1. CsCl-type RuAl bicrystal misoriented by 35.4° with Ru-for-Al substitution at its asymmetric Σ27 (1 4̄ 1)/(1̄1 4̄ 5) boundary, lowest arrangement found, 3.53 antisite atoms per nm²: DFT-PBEsol (remark: not checked against measurements) per-antisite average segregation energy relative to a bulk RuAl substitutional site (negative values favour segregation) -0.83 eV
2. clean W(110), reaction TaCl5 → TaCl4* + Cl* at a full inhibitor layer of (dimethylamino)trimethylsilane (bound by SiMe3(NMe2) → SiC5H14N* + ½ H2; 2.0 per nm²), less one molecule per cell,, 1.48 nm² cell, gas at 10 Pa: transition-state theory on rev-vdW-DF2//r²SCAN+rVV10 (remark: not checked against measurements; with estimated vibrations) activation energy for reaction out of the adsorbed state from the Arrhenius equation at 400 °C 0.89 eV, lg(k/s⁻¹) for the reaction starting from the adsorbed state, 400 °C 6.6, log10 of the back-reaction rate constant in s⁻¹ at 400 °C 4.6, log10 of the site-normalized forward reaction rate in s⁻¹ at 400 °C, treating the reaction as irreversible 4.0
3. unsupported (100) nanosheet comprising 2 cationic layers of orthorhombic Pca21-HfO₂, polar axis c, with 2 × (O replaced by 2 F) on each face per 25 Å² cell: one-shot HSE06 on r²SCAN+rVV10 orbitals and geometries (remark: not checked against measurements) surface energy γ (mean of both faces, relative to the crystal and free HF and H2O at 0 K) -1.07 J/m^2, energy above the monoclinic bulk (space group P21/c), with HF and H₂O referenced to the free molecules at 0 K -775.6 meV per cation, energy of the parent bulk crystal relative to the bulk monoclinic (P21/c) phase 71.9 meV per cation
4. amorphous 2:1:3 indium-gallium-zinc oxide, In atom (bonded to 5 O and 1 H; to 6 O without the defect; 1.95 Å from the defect) at an O vacancy holding one H (charge +1; as H on metal; the missing O was bonded to 2 In and 1 Zn; nearest metals Zn at 1.8 Å, In at 2.0 Å, In at 2.3 Å, In at 3.3 Å and Zn at 3.5 Å): HSE06 on r²SCAN geometries (remark: such values missed their lab check, which had only other elements; a learned potential made the glass) indium-115 quadrupolar coupling C_Q 241 MHz
5. interstitial C near the interface of SiO2 on 4H-SiC(1-100), 1.1 Å into the amorphous SiO2 from interface 1, bonded to 1 C + 1 O at charge +2, bonded to 1 O + 2 Si at charge -2, Fermi level at the VBM of 4H-SiC, against graphite: HISS (remark: one site in one model; includes a wider rearrangement of the stack; not checked against measurements) defect formation energy E_f for q = -1 6.88 eV
6. P-doped silica glass (PSG, atomic P/Si = 1/8, Si₃₂P₄O₇₄ supercell), reaction P-O + HF → P-F + H-O of one molecule with one P-O bond, at one 1.57 Å bond picked as typical, with the attacked P bonded to 4 O, and the leaving O to 1 P and 1 Si at an angle of 132° to the bond: PBE0-D3(BJ) on r²SCAN+rVV10 geometries (remark: the glass is a bond-switching model; the highest of 2 saddles; the H passes by way of another atom; a higher saddle may lie on the way) theoretical zone-centre energy gap of the cell at the reaction's saddle point 7.56 eV
7. removal of one iodine atom from an isolated SiBr₃I molecule to leave SiBr₃: PBE0-D3(BJ)//ωB97X-D3(BJ) (remark: not checked against measurements) BDE(0 K) 2.92 eV
8. clean Si(001)-(2×1) surface, reaction SnCl2(g) → SnCl2* (addition to dangling bonds; the Sn atom bridges the two sites) at neighbouring atoms of two dimers in one row (bare Si and bare Si), 2.36 nm² cell: rev-vdW-DF2//r²SCAN+rVV10 (remark: not checked against measurements; other bonds change too) reaction energy ΔE_r with respect to the isolated reactants -2.06 eV
9. h-boron nitride, Cu on the B site: G₀W₀@r²SCAN + r²SCAN+rVV10 relaxation energies (remark: less sure for a partly filled d or f shell; the host's gap may be too narrow; not converged with the cell's size; not checked against measurements) (1-/2-) defect level above the top of the valence band 4.82 eV
10. the reaction CHCHCHCHC* → CHCHCHC* + CH* on Ru(0001): r²SCAN+rVV10//rev-vdW-DF2 (remark: not checked against measurements) energy of reaction with all species adsorbed separately -0.19 eV
11. orthorhombic antipolar Hf₀.₅Zr₀.₅O₂ (space group No. 61, Pbca) containing gallium on 6.25% of its cation sites and charge-balancing oxygen vacancies on 1.56% of its O sites, clamped to the polar phase's (111) plane at +2% biaxial strain, in its own lowest orientation, one quasi-random Hf15Zr15Ga2O63 cell: DFT (LDA) (remark: not checked against measurements) shortest lattice parameter of the pseudocubic cell 5.003 Å, intermediate pseudocubic lattice constant 5.054 Å, largest pseudocubic lattice parameter 5.212 Å
12. gaseous C4H2, name: butadiyne: PBE0-D3(BJ)//ωB97X-D3(BJ) ionisation energy (vertical) 9.99 eV, adiabatic ionisation energy 9.81 eV
13. HNMe2 adsorbed on bare α-quartz SiO2(0001), closed by siloxane bridges, coverage 0.70 per nm², intact: rev-vdW-DF2//r²SCAN+rVV10 (remark: not checked against measurements) adsorption energy E_ads (negative = exothermic) -0.28 eV
14. NH₂ on an isolated monolayer of MoS₂, coverage 0.72 per nm², intact: r²SCAN+rVV10 E_def(surface) 0.00 eV, adsorbate strain energy (distortion/interaction analysis) 0.00 eV, interaction energy (E_int) of the distorted fragments, adsorbate and surface -0.18 eV, non-local van der Waals contribution to the adsorption energy -0.10 eV, ΔZPE_ads 0.06 eV, highest-frequency harmonic mode of the adsorbate 3448 cm⁻¹
15. gas-phase ion-pair formation e⁻ + SiMe(OH)2 → SiMe(OH)⁺ + OH⁻ + e⁻: CCSD(T)//ωB97X-D3(BJ) (remark: not checked against measurements) thermochemical threshold at 0 K 10.36 eV
16. monoclinic zirconia, Pd(Zr) defect, charge -2, atom: O with 1 Pd at 1.97 Å and 2 Zr at 2.00 to 2.15 Å, 2.0 Å from the defect: r²SCAN ΔSCF (remark: such values missed their lab check) oxygen 1s core-electron binding energy minus its value at the same site in the defect-free lattice -0.40 eV, O 1s XPS chemical shift vs. the mean of all oxygen sites in the defect-free crystal -0.62 eV, initial-state component of the oxygen 1s XPS chemical shift, referenced to the same crystallographic site in the defect-free host -0.15 eV, final-state contribution to the O 1s core-level shift relative to the same site in the perfect crystal -0.25 eV
17. InGaZnO₄ with an amorphous structure, O atom (bonded to 2 In and 1 Zn; 2.78 Å from the defect) at interstitial H (charge -1; as H on metal; nearest metals Ga at 1.6 Å, Zn at 1.7 Å, In at 2.9 Å, Zn at 3.0 Å and Zn at 3.5 Å): DFT-r2SCAN (remark: not checked against measurements; a learned potential made the glass; usually not the lowest form at this charge; includes a lasting rearrangement of the glass; without the cell's charged background, about 0.2 eV higher per unit of positive charge; with the core hole its sign may differ) initial-state O 1s binding energy relative to the average for oxygen in the defect-free film -0.26 eV, initial-state contribution to the O 1s binding energy shift, referenced to the same atom with no defect present 0.03 eV
18. the reactant complex of the gas-phase ligand exchange Al(CH3)2Cl + Zn(C2H5)2 → Al(C2H5)(CH3)Cl + Zn(C2H5)(CH3), singlet: ωB97X-D3(BJ) distance between the Zn and C atoms that become bonded in the reaction 2.92 Å, Mayer bond order (MBO) of the Zn–C bond created during the reaction 0.04
19. gas-phase reaction MoOF4 + Si(NH2)4 → MoO(NH2)F3 + SiF(NH2)3, second reactant: a molecular model of an amino group; surface modeled: silicon nitride: transition-state theory with Eckart tunneling on ωB97M-V//ωB97X-D3(BJ) (remark: not checked against measurements; overstated, as the saddle lies below the reactants) common logarithm of the limiting high-pressure reaction probability per collision at 100 °C -4.2, common logarithm of the limiting high-pressure reaction probability per collision at 200 °C -4.4, common logarithm of the limiting high-pressure reaction probability per collision at 300 °C -4.6, common logarithm of the limiting high-pressure reaction probability per collision at 400 °C -4.7
20. amorphous 1:2:1 indium-gallium-zinc oxide, O atom (bonded to 1 In and 3 Ga; 3.30 Å from the defect) at an O vacancy (charge 0; the missing O was bonded to 1 In and 2 Ga; nearest metals In at 1.6 Å, Ga at 1.7 Å, Ga at 2.1 Å, Ga at 3.5 Å and Ga at 3.7 Å): DFT-r2SCAN (remark: such values missed their lab check; a learned potential made the glass) ¹⁷O quadrupolar coupling constant C_Q -2.53 MHz, EFG asymmetry parameter η 0.68
21. gas-phase ion-pair formation e⁻ + Sb(iPr)Cl2 → Sb(iPr)Cl⁺ + Cl⁻ + e⁻: r²SCAN-D4//ωB97X-D3(BJ) (remark: not checked against measurements) thermochemical threshold at 0 K 7.61 eV
22. surface reaction CH₂C(C)O* + O* ⟶ CHC(C)O* + OH* on the Mo(321) slab: optB88-vdW//rev-vdW-DF2 (remark: not checked against measurements) energy of reaction with all species adsorbed separately 0.39 eV
23. a-In-Ga-O (In:Ga = 1:5) containing an O_i defect, at a site where it rests at charge 0 as a peroxide ion, with O bonded to Ga at 1.88 Å, Ga at 1.96 Å, and O bonded to Ga at 1.87 Å: HSE06 (relaxed in HSE06) (remark: a learned potential made the glass; not checked against measurements, and a related check on crystals missed; one site in one model) correlation energy U including structural relaxation -0.79 eV
24. monoclinic (P21/c) Hf0.5Zr0.5O2 with Gd on 6.25% of the cation sites and compensating vacancies on 1.56% of the O sites, clamped to the polar phase's (001) plane at -1% biaxial strain, in its own lowest orientation, one quasi-random Hf15Zr15Gd2O63 cell: r²SCAN+rVV10 mean Z* of Gd 3.96 e, mean Z* of Hf 5.15 e, mean Z* of Zr 5.23 e, mean Z* of O -2.60 e